r²SCAN predicts that a dilute Cu dopant in MnP-type nickel monosilicide (Pnma, no. 62) (remark: it replaces Ni) has a heat of solution at saturation of 0.59 eV and a change of volume of 2.3 Å³ per solute atom.